Calculated properties

## Ni3Si4 [C2/m], slab: large
r²SCAN results
r²SCAN adsorption energy difference ΔE_N* − ΔE_O*: 0.562 eV